GaN capped with Si3N4 on its polar surfaces, Si atom (bonded to 4 N at 1.72 to 1.94 Å; 0.0 Å from the defect's centre; 0.6 Å into the amorphous Si3N4 from the interface at the N face (000-1) of GaN) at a Si dangling bond (backed by three N) (charge +1; 0.6 Å into the amorphous Si3N4 from the interface at the N face (000-1) of GaN) in a stack by PBEsol ΔSCF on HSE06 geometries (remark: atoms' shifts narrowly missed their lab check; one small model of the interface; the frozen core made Si's shifts 12% too large in test molecules) -> Si 2p binding energy shift with respect to the same atom without the defect 0.94 eV, Si 2p initial-state shift referenced to the same atom without the defect 1.10 eV, core-hole screening contribution to the Si 2p shift with respect to the same atom in the absence of the defect -0.16 eV
Si(001) with an overlayer of SiO2 (model 3), Si atom (bonded to 1 H at 1.49 Å and 3 Si at 2.32 to 2.33 Å; bonded to the added H; 2.0 Å into the Si from the interface) at a Si vacancy with added H (charge -1; 3.0 Å into the Si from the interface) in a stack by PBEsol ΔSCF on HSE06 geometries (remark: atoms' shifts narrowly missed their lab check; one small model of the interface; atoms move off their sites; the frozen core made Si's shifts 12% too large in test molecules) -> Si 2p binding energy shift with respect to the same atom without the defect -0.34 eV, Si 2p initial-state shift referenced to the same atom without the defect -0.47 eV, core-hole screening contribution to the Si 2p shift with respect to the same atom in the absence of the defect 0.13 eV